Relaxed structures from a DFT study of interstitial Zr at the 90° Shockley partial in Si (Fd-3m)

They can include metastable forms and reference structures, such as a clean host or a free molecule. Learned potentials proposed many of the starting structures, and made any amorphous part.

The defect in the dipole's cell (Si576Zr, charge -2), relaxed in r2SCAN:
577
Lattice="18.8433 -18.9121 -0.0004 21.0148 18.9121 -0.0003 0 0 15.3992" pbc="T T T"
Si 16.445 -12.997 0.035
Si 23.081 -12.987 0.042
Si 18.661 -12.206 0.033
Si 25.254 -12.15 0.04
Si 11.934 -9.826 0.022
Si 7.48 -6.648 0.043
Si 9.708 -5.782 0.042
Si 31.913 -3.232 0.045
Zr 30.409 1.002 0.003
Si 30.642 3.583 0.016
Si 30.711 5.937 0.024
Si 32.968 6.694 0.032
Si 26.254 9.073 0.003
Si 28.492 9.867 0.025
Si 15.183 12.137 0.022
Si 21.759 12.212 0.029
Si 17.352 12.983 0.027
Si 23.973 13.005 0.04
Si 21.002 -16.15 0.087
Si 16.541 -15.357 0.066
Si 9.702 -3.368 0.063
Si 5.072 -2.744 0.096
Si 31.787 -0.991 0.148
Si 37.948 -0.398 0.147
Si 35.344 2.738 0.07
Si 8.647 2.895 0.127
Si 4.336 3.571 0.093
Si 17.258 15.335 0.067
Si 23.876 15.364 0.076
Si 19.428 16.155 0.075
Si 4.738 -0.388 0.242
Si 2.481 0.405 0.168
Si 35.687 0.385 0.185
Si 9.098 0.616 0.52
Si 11.364 0.62 1.438
Si 15.751 -0.404 1.709
Si 26.46 -3.559 1.849
Si 13.153 -3.477 1.828
Si 19.892 -3.549 1.845
Si 28.663 -2.793 1.841
Si 15.45 -2.746 1.831
Si 22.122 -2.735 1.845
Si 28.966 -0.462 1.782
Si 22.366 -0.384 1.806
Si 18.004 0.384 1.776
Si 24.602 0.424 1.791
Si 18.29 2.73 1.83
Si 11.778 2.903 1.79
Si 20.519 3.547 1.848
Si 13.994 3.587 1.813
Si 15.282 -9.85 1.923
Si 21.942 -9.841 1.922
Si 28.516 -9.798 1.875
Si 17.513 -9.063 1.917
Si 24.139 -9.027 1.917
Si 30.729 -6.787 1.872
Si 17.55 -6.701 1.881
Si 24.162 -6.681 1.884
Si 13.085 -5.854 1.879
Si 19.781 -5.906 1.878
Si 26.369 -5.902 1.868
Si 24.924 2.767 1.867
Si 27.191 3.556 1.924
Si 14.056 5.926 1.851
Si 20.636 5.904 1.878
Si 27.308 5.917 1.917
Si 16.267 6.683 1.872
Si 22.863 6.707 1.891
Si 9.685 6.798 1.867
Si 16.291 9.024 1.906
Si 22.903 9.068 1.919
Si 11.9 9.808 1.872
Si 18.484 9.842 1.915
Si 25.131 9.86 1.933
Si 18.448 12.196 1.95
Si 17.683 -16.148 1.998
Si 19.882 -15.35 2.003
Si 13.067 -13.036 1.964
Si 19.78 -12.994 1.963
Si 15.299 -12.225 1.953
Si 21.979 -12.196 1.961
Si 10.812 -9.017 1.953
Si 10.83 -6.615 1.956
Si 32.933 -6.054 1.976
Si 6.324 -5.879 1.974
Si 6.253 -3.507 2.008
Si 34.999 -2.766 1.995
Si 8.473 -2.644 2.023
Si 31.887 2.63 1.987
Si 5.437 2.77 2.028
Si 34.132 3.493 1.965
Si 7.566 3.662 2.038
Si 7.505 5.994 1.97
Si 29.571 6.658 1.975
Si 29.606 9.054 1.958
Si 25.112 12.228 1.96
Si 20.644 13 1.958
Si 20.541 15.355 1.994
Si 22.736 16.154 2.006
Si 32.911 -3.737 2.067
Si 1.407 -0.399 2.083
Si 34.521 -0.426 2.08
Si 39.012 0.405 2.067
Si 32.153 0.249 2.214
Si 5.81 0.423 2.189
Si 8.09 -0.307 2.38
Si 12.385 -0.306 3.435
Si 14.676 0.396 3.61
Si 27.847 0.352 3.634
Si 12.033 -2.647 3.746
Si 19.069 -0.41 3.715
Si 25.62 -0.387 3.72
Si 21.306 0.411 3.738
Si 15.002 2.74 3.731
Si 10.774 3.753 3.74
Si 18.627 -9.849 3.846
Si 25.219 -9.822 3.845
Si 14.159 -9.056 3.844
Si 20.842 -9.053 3.842
Si 27.416 -9.048 3.804
Si 14.194 -6.675 3.809
Si 20.872 -6.696 3.808
Si 27.414 -6.728 3.792
Si 29.633 -6.051 3.789
Si 16.445 -5.909 3.802
Si 23.084 -5.887 3.805
Si 29.626 -3.746 3.759
Si 16.549 -3.549 3.763
Si 23.185 -3.534 3.775
Si 18.805 -2.759 3.768
Si 25.402 -2.74 3.762
Si 28.327 2.673 3.806
Si 21.592 2.758 3.779
Si 17.226 3.522 3.758
Si 23.839 3.563 3.795
Si 17.333 5.876 3.792
Si 23.964 5.923 3.817
Si 10.779 6.059 3.78
Si 12.999 6.734 3.78
Si 19.544 6.69 3.806
Si 26.208 6.715 3.845
Si 19.579 9.048 3.836
Si 13 9.055 3.799
Si 15.209 9.797 3.842
Si 21.791 9.851 3.848
Si 21.003 -16.151 3.933
Si 16.524 -15.362 3.909
Si 16.44 -13.001 3.882
Si 23.079 -12.99 3.891
Si 18.657 -12.21 3.881
Si 25.252 -12.156 3.889
Si 11.922 -9.855 3.874
Si 7.48 -6.644 3.897
Si 9.71 -5.782 3.893
Si 9.704 -3.366 3.913
Si 31.758 -2.898 3.939
Si 5.075 -2.744 3.944
Si 35.318 2.74 3.91
Si 30.677 3.352 3.903
Si 4.337 3.57 3.941
Si 30.705 5.781 3.883
Si 32.932 6.656 3.886
Si 26.25 9.085 3.862
Si 28.491 9.873 3.883
Si 15.186 12.122 3.891
Si 21.761 12.21 3.877
Si 17.345 12.992 3.876
Si 23.974 13.005 3.889
Si 17.249 15.349 3.917
Si 23.879 15.363 3.923
Si 19.423 16.158 3.922
Si 37.907 -0.4 3.975
Si 2.486 0.405 4.008
Si 35.621 0.379 4.001
Si 8.645 2.897 3.976
Si 4.741 -0.389 4.087
Si 31.234 -0.618 4.263
Si 9.097 0.619 4.371
Si 11.361 0.619 5.289
Si 29.011 -0.595 5.381
Si 15.746 -0.406 5.563
Si 18.004 0.383 5.636
Si 11.775 2.903 5.64
Si 28.517 -9.796 5.726
Si 30.731 -6.786 5.722
Si 17.552 -6.698 5.732
Si 24.155 -6.689 5.734
Si 13.084 -5.858 5.73
Si 19.782 -5.905 5.73
Si 26.361 -5.918 5.716
Si 26.419 -3.579 5.693
Si 13.152 -3.479 5.679
Si 19.892 -3.548 5.699
Si 28.634 -2.892 5.67
Si 15.448 -2.749 5.682
Si 22.123 -2.735 5.7
Si 22.365 -0.384 5.671
Si 24.598 0.42 5.656
Si 18.287 2.729 5.684
Si 24.946 2.762 5.711
Si 20.514 3.547 5.705
Si 27.238 3.513 5.73
Si 13.991 3.586 5.663
Si 14.054 5.926 5.702
Si 20.634 5.905 5.73
Si 16.267 6.675 5.722
Si 22.862 6.708 5.745
Si 9.685 6.799 5.718
Si 11.902 9.809 5.724
Si 17.681 -16.146 5.839
Si 19.88 -15.351 5.847
Si 13.078 -13.027 5.813
Si 19.779 -12.995 5.811
Si 15.305 -12.217 5.803
Si 21.977 -12.198 5.81
Si 15.285 -9.846 5.773
Si 21.94 -9.844 5.772
Si 17.516 -9.06 5.767
Si 10.81 -9.025 5.801
Si 24.136 -9.033 5.767
Si 10.828 -6.622 5.805
Si 32.916 -5.993 5.795
Si 6.324 -5.877 5.826
Si 32.857 -3.658 5.845
Si 34.987 -2.766 5.846
Si 31.934 2.642 5.844
Si 34.157 3.512 5.834
Si 27.323 5.884 5.758
Si 7.505 5.994 5.821
Si 29.586 6.627 5.802
Si 16.294 9.013 5.756
Si 29.609 9.033 5.801
Si 22.903 9.069 5.771
Si 18.483 9.842 5.762
Si 25.128 9.868 5.788
Si 18.45 12.198 5.793
Si 25.111 12.234 5.813
Si 20.645 13.001 5.804
Si 20.545 15.357 5.837
Si 6.254 -3.506 5.858
Si 8.474 -2.643 5.872
Si 1.407 -0.398 5.915
Si 39.01 0.407 5.886
Si 5.436 2.771 5.877
Si 7.565 3.663 5.889
Si 22.739 16.156 5.851
Si 34.598 -0.42 5.972
Si 5.809 0.424 6.035
Si 32.302 0.294 6.111
Si 8.088 -0.306 6.229
Si 12.379 -0.309 7.283
Si 28.042 0.31 7.399
Si 25.741 -0.386 7.522
Si 14.67 0.397 7.462
Si 27.419 -6.722 7.644
Si 29.639 -6.046 7.64
Si 29.643 -3.74 7.614
Si 16.552 -3.547 7.615
Si 23.197 -3.525 7.628
Si 18.81 -2.757 7.623
Si 12.029 -2.651 7.595
Si 25.419 -2.73 7.615
Si 19.077 -0.409 7.575
Si 21.319 0.409 7.602
Si 14.998 2.74 7.582
Si 28.38 2.663 7.626
Si 21.603 2.758 7.628
Si 17.222 3.519 7.609
Si 23.857 3.558 7.64
Si 10.773 3.755 7.59
Si 17.334 5.871 7.641
Si 10.778 6.061 7.631
Si 12.998 6.738 7.632
Si 16.451 -12.991 7.732
Si 23.079 -12.989 7.741
Si 18.666 -12.202 7.731
Si 25.252 -12.154 7.739
Si 11.926 -9.851 7.723
Si 18.633 -9.843 7.697
Si 25.221 -9.819 7.696
Si 14.163 -9.052 7.695
Si 20.848 -9.047 7.693
Si 27.418 -9.044 7.655
Si 7.48 -6.651 7.743
Si 14.196 -6.673 7.66
Si 20.879 -6.689 7.66
Si 16.448 -5.907 7.653
Si 23.093 -5.881 7.657
Si 9.708 -5.784 7.742
Si 30.715 3.377 7.74
Si 30.713 5.792 7.733
Si 23.968 5.919 7.666
Si 19.542 6.692 7.655
Si 26.216 6.698 7.682
Si 32.941 6.662 7.734
Si 12.999 9.06 7.652
Si 19.579 9.05 7.683
Si 26.254 9.073 7.707
Si 15.206 9.81 7.673
Si 21.79 9.853 7.697
Si 28.495 9.862 7.726
Si 15.18 12.14 7.702
Si 21.762 12.212 7.725
Si 17.349 12.988 7.719
Si 23.973 13.009 7.739
Si 20.999 -16.15 7.782
Si 16.549 -15.35 7.761
Si 9.701 -3.369 7.763
Si 31.784 -2.901 7.785
Si 5.075 -2.741 7.792
Si 37.968 -0.395 7.819
Si 2.483 0.406 7.849
Si 35.723 0.4 7.845
Si 35.355 2.753 7.763
Si 8.645 2.897 7.827
Si 4.334 3.57 7.791
Si 17.259 15.341 7.753
Si 23.879 15.367 7.771
Si 19.432 16.157 7.763
Si 4.74 -0.386 7.933
Si 31.321 -0.618 8.113
Si 9.095 0.618 8.22
Si 11.36 0.62 9.139
Si 29.101 -0.581 9.258
Si 15.745 -0.405 9.413
Si 26.447 -3.561 9.546
Si 13.15 -3.478 9.529
Si 28.668 -2.871 9.527
Si 15.449 -2.748 9.533
Si 22.433 -0.381 9.51
Si 17.998 0.383 9.486
Si 24.704 0.408 9.488
Si 18.286 2.73 9.532
Si 11.775 2.903 9.49
Si 20.514 3.549 9.549
Si 13.99 3.588 9.514
Si 15.291 -9.84 9.624
Si 21.946 -9.838 9.623
Si 28.518 -9.792 9.577
Si 17.522 -9.055 9.617
Si 10.812 -9.023 9.65
Si 24.142 -9.026 9.617
Si 30.733 -6.772 9.58
Si 17.558 -6.693 9.583
Si 24.166 -6.68 9.586
Si 32.934 -6.021 9.628
Si 13.084 -5.857 9.579
Si 19.79 -5.899 9.582
Si 26.373 -5.903 9.568
Si 19.905 -3.542 9.552
Si 22.141 -2.729 9.555
Si 24.969 2.756 9.553
Si 27.262 3.499 9.554
Si 14.053 5.928 9.551
Si 20.634 5.906 9.578
Si 27.333 5.875 9.595
Si 29.591 6.633 9.647
Si 16.267 6.677 9.564
Si 22.862 6.708 9.591
Si 9.685 6.802 9.568
Si 16.294 9.016 9.589
Si 22.901 9.07 9.619
Si 11.901 9.819 9.577
Si 18.484 9.841 9.61
Si 25.129 9.863 9.632
Si 18.454 12.195 9.637
Si 17.688 -16.142 9.696
Si 19.886 -15.346 9.702
Si 13.09 -13.019 9.66
Si 19.784 -12.991 9.662
Si 15.315 -12.21 9.653
Si 21.982 -12.193 9.661
Si 10.829 -6.62 9.655
Si 6.322 -5.876 9.671
Si 32.897 -3.7 9.665
Si 6.251 -3.505 9.706
Si 35.013 -2.775 9.682
Si 8.471 -2.643 9.722
Si 39.042 0.413 9.739
Si 31.967 2.641 9.67
Si 5.434 2.771 9.727
Si 34.177 3.521 9.68
Si 7.564 3.664 9.738
Si 7.505 5.996 9.671
Si 29.61 9.037 9.651
Si 25.11 12.231 9.66
Si 20.648 13 9.652
Si 20.55 15.355 9.682
Si 22.742 16.157 9.7
Si 1.426 -0.395 9.769
Si 34.694 -0.419 9.783
Si 32.444 0.305 9.886
Si 5.803 0.424 9.887
Si 8.084 -0.306 10.079
Si 12.38 -0.306 11.135
Si 28.139 0.324 11.318
Si 14.669 0.396 11.31
Si 12.03 -2.647 11.445
Si 19.085 -0.41 11.412
Si 25.815 -0.377 11.396
Si 21.334 0.408 11.425
Si 14.999 2.74 11.43
Si 10.772 3.753 11.44
Si 18.637 -9.84 11.547
Si 25.226 -9.813 11.547
Si 14.165 -9.05 11.544
Si 20.852 -9.042 11.543
Si 27.423 -9.034 11.506
Si 14.197 -6.671 11.509
Si 20.888 -6.684 11.511
Si 27.429 -6.71 11.497
Si 29.642 -6.011 11.499
Si 16.448 -5.906 11.502
Si 23.103 -5.871 11.508
Si 29.668 -3.696 11.485
Si 16.552 -3.546 11.463
Si 23.221 -3.515 11.482
Si 18.809 -2.757 11.469
Si 25.45 -2.716 11.474
Si 28.384 2.674 11.469
Si 21.603 2.758 11.467
Si 17.223 3.526 11.458
Si 23.853 3.556 11.472
Si 17.33 5.881 11.491
Si 23.969 5.917 11.51
Si 10.778 6.059 11.48
Si 12.997 6.738 11.481
Si 19.542 6.693 11.505
Si 26.218 6.695 11.518
Si 12.999 9.061 11.501
Si 19.577 9.051 11.534
Si 15.214 9.788 11.516
Si 21.789 9.854 11.547
Si 15.199 12.108 11.533
Si 21.003 -16.148 11.635
Si 16.546 -15.35 11.619
Si 16.454 -12.99 11.583
Si 23.082 -12.986 11.592
Si 18.669 -12.2 11.582
Si 25.254 -12.149 11.59
Si 11.928 -9.848 11.573
Si 7.478 -6.643 11.591
Si 9.708 -5.782 11.59
Si 9.701 -3.366 11.612
Si 31.844 -2.938 11.588
Si 5.073 -2.743 11.645
Si 35.348 2.751 11.62
Si 30.715 3.372 11.558
Si 4.337 3.572 11.642
Si 30.722 5.795 11.574
Si 32.946 6.667 11.58
Si 26.255 9.072 11.551
Si 28.491 9.875 11.568
Si 21.759 12.213 11.576
Si 17.358 12.981 11.566
Si 23.972 13.007 11.589
Si 17.274 15.334 11.595
Si 23.876 15.365 11.624
Si 19.443 16.155 11.611
Si 37.996 -0.394 11.669
Si 2.48 0.406 11.712
Si 35.761 0.404 11.683
Si 8.643 2.897 11.676
Si 31.43 -0.651 11.784
Si 4.737 -0.388 11.789
Si 9.092 0.619 12.072
Si 11.358 0.618 12.99
Si 29.361 -0.421 13.188
Si 15.749 -0.403 13.256
Si 22.407 -0.383 13.348
Si 18.006 0.387 13.326
Si 24.666 0.41 13.308
Si 11.775 2.902 13.339
Si 28.518 -9.795 13.426
Si 30.732 -6.771 13.428
Si 17.555 -6.696 13.431
Si 24.185 -6.66 13.436
Si 13.085 -5.854 13.429
Si 19.786 -5.902 13.429
Si 26.397 -5.868 13.419
Si 13.152 -3.476 13.378
Si 19.9 -3.545 13.397
Si 26.516 -3.513 13.399
Si 15.448 -2.747 13.38
Si 22.133 -2.731 13.396
Si 28.736 -2.726 13.389
Si 18.291 2.733 13.38
Si 24.94 2.757 13.394
Si 20.521 3.549 13.396
Si 27.218 3.508 13.371
Si 13.991 3.586 13.362
Si 14.054 5.926 13.4
Si 20.635 5.906 13.426
Si 27.319 5.882 13.443
Si 16.265 6.684 13.421
Si 22.864 6.707 13.437
Si 9.685 6.8 13.417
Si 11.899 9.82 13.427
Si 17.689 -16.144 13.549
Si 13.084 -13.024 13.508
Si 19.785 -12.989 13.513
Si 15.311 -12.215 13.502
Si 21.984 -12.188 13.511
Si 15.288 -9.843 13.473
Si 21.952 -9.831 13.473
Si 17.519 -9.058 13.467
Si 10.813 -9.016 13.495
Si 24.15 -9.012 13.467
Si 10.829 -6.615 13.503
Si 32.954 -6.078 13.461
Si 6.322 -5.878 13.523
Si 32.954 -3.772 13.452
Si 35.038 -2.784 13.53
Si 31.929 2.632 13.495
Si 34.157 3.509 13.548
Si 7.505 5.995 13.521
Si 29.573 6.658 13.467
Si 16.29 9.025 13.452
Si 22.902 9.069 13.468
Si 29.606 9.058 13.491
Si 18.484 9.842 13.463
Si 25.13 9.86 13.479
Si 18.45 12.196 13.494
Si 25.11 12.229 13.509
Si 20.644 13 13.506
Si 20.543 15.356 13.541
Si 19.887 -15.346 13.553
Si 6.251 -3.506 13.558
Si 8.472 -2.643 13.572
Si 1.413 -0.397 13.633
Si 34.739 -0.422 13.622
Si 32.494 0.275 13.597
Si 39.021 0.407 13.615
Si 5.436 2.771 13.578
Si 7.565 3.663 13.589
Si 22.737 16.155 13.556
Si 5.803 0.423 13.739
Si 8.083 -0.307 13.93
Si 12.383 -0.308 14.981
Si 14.675 0.398 15.158
Si 27.425 -6.714 15.345
Si 29.637 -6.009 15.347
Si 29.648 -3.685 15.327
Si 16.552 -3.544 15.31
Si 23.196 -3.532 15.324
Si 18.808 -2.756 15.316
Si 25.424 -2.755 15.316
Si 12.029 -2.649 15.294
Si 19.079 -0.408 15.258
Si 25.648 -0.408 15.258
Si 21.32 0.411 15.27
Si 27.861 0.353 15.255
Si 15.003 2.741 15.279
Si 21.603 2.758 15.32
Si 17.226 3.526 15.307
Si 23.853 3.56 15.329
Si 10.775 3.754 15.289
Si 17.333 5.88 15.342
Si 10.78 6.059 15.33
Si 13 6.735 15.329
Si 13.001 9.057 15.348
Si 18.63 -9.847 15.396
Si 25.224 -9.814 15.395
Si 14.17 -9.041 15.394
Si 20.845 -9.05 15.392
Si 27.422 -9.038 15.353
Si 14.2 -6.665 15.358
Si 20.877 -6.693 15.358
Si 16.449 -5.904 15.35
Si 23.09 -5.884 15.354
Si 28.215 2.786 15.368
Si 23.966 5.919 15.36
Si 19.544 6.693 15.355
Si 26.213 6.698 15.374
Si 19.578 9.051 15.385
Si 15.208 9.808 15.384
Si 21.79 9.852 15.397
